Computed values

At the DFT (r2SCAN) level, germanium dissolved at low concentration in TiMoN₂ (space group Pmmn, #59) shows a ΔH_sol(Ge on N site) of 5.75 eV, a solution energy of Ge on the N site at saturation of 6.37 eV and a ΔV per Ge-for-N substitution of 13.5 Å3.